DFT results

We ran DFT (PBEsol) on Sn-site In in a sheet of SnAt$_2$ (substitution level 1/12) and found that its EA is 4.66 eV.
We ran vdW-DF2 on the neutral Au self-interstitial in InAu$_3$Zr$_4$ in P4/mmm, No. 123 (32-atom supercell) and found that its density of states N(E) averaged over approximately E$_F$ ± 0.4 eV is 0.941 states/eV per atom.
We ran PBE0@PBE on Sr2HfSnO6 in I4/m and found that its theoretical bandgap is 6.66 eV.
When SnGaInPt$_3$La$_3$ in Pm, No. 6 is calculated with DFT (PBEsol), the average volume per atom is 22.4 Å³ per atom.
When RhTaBaO$_6$ in P312, No. 149 is calculated with DFT (PBEsol), the G$_H$ is 34.37 GPa, the Hill-averaged Young's modulus is 92.01 GPa, the C11 is 182.7 GPa and the C12 is 95.50 GPa.
We ran mBEEF on the (010) facet of AgScTe$_2$O$_8$ in Cmmm, No. 65 (10.7 Å thick film) and found that its EA is 5.97 eV.
When the (110) facet of Sn$_2$In$_3$Au$_3$ in Pmm2, No. 25 (4.8 Å thick film) is calculated with r2SCAN meta-GGA (remark: doubtful: it includes the strain energy of another functional's geometry), the surface energy γ is 0.41 J m⁻².
We ran r2SCAN+SOC on PtY$_2$N$_2$ in I4/mmm, No. 139 and found that its density of states N(E) averaged over approximately E$_F$ ± 0.4 eV is 0.127 states/eV per atom.
We ran r2SCAN meta-GGA on S-site Te in Sc$_2$SbS in R$\bar{3}$m, No. 166 (substitution level 1/7) and found that its density of states N(E) averaged over approximately E$_F$ ± 0.4 eV is 0.437 states/eV per atom.
We ran r2SCAN meta-GGA on RbSrSb in P4/nmm and found that its orientationally averaged effective hole mass (harmonic average) is 1.022 m0.
When Ga$_2$ZnMn$_5$ in I4/mmm, No. 139 is calculated with r2SCAN meta-GGA (remark: doubtful), the formation energy per atom is -0.09 eV/atom.
We ran HSE06 hybrid DFT on S-site P (site 1 of 3) in HfBa$_2$S$_4$ in P2$_1$/m, No. 11 (substitution level 1/16) and found that its theoretical max. energy gap near E$_F$ is 1.564 eV, its theoretical HOMO-LUMO energy gap ΔE$_{HL}$ is 1.281 eV, its total spin magnetic moment of the cell is 1 μB and its largest on-site spin moment is 0.483 μB.